{"formula": "C at the Σ9 (221)[1-10] symmetric tilt grain boundary in fcc Ir", "case": "substituting for Ir 0.9 Å from the boundary plane, one solute atom per 0.89 nm²", "xc": "r2SCAN", "remark": "this method missed its lab check; the solute relaxes over 1 Å off that site", "solute binding energy relative to an interstitial site in bulk Ir, negative if bound [eV]": -0.39}